DFT results

1. CdScInO₄ (Imma): LDA energy of mixing from CdIn2O4 and CdSc2O4 in the Fd-3m structure 28.30 meV/atom